Q: What does LDA give for ScAlGa$_2$S$_6$ (space group R3, #146) (remark: doubtful: it includes the strain energy of another functional's geometry)?
A: The formation energy referenced to the R3c phases of ScGaS$_3$ and AlGaS$_3$ is 4.563 meV per atom.